Computed values

Calculations on Cs2AgCuCl6 (I4/mmm) with SevenNet-l3i5 (machine-learned potential) yield a mean atomic volume of 29.5 Å3/atom.
With r²SCAN+D3(BJ)-ATM, we obtain for Rh6CuAl5 (Cmmm) a mean atomic volume of 13.0 Å3/atom.
With r²SCAN+rVV10, we obtain for BaCo2O3 (P2/m) a mean atomic volume of 14.5 Å3/atom.
With Stillinger-Weber (force field), we obtain for Zn3Hg4STe6 (Cm) a mean atomic volume of 29.9 Å3/atom.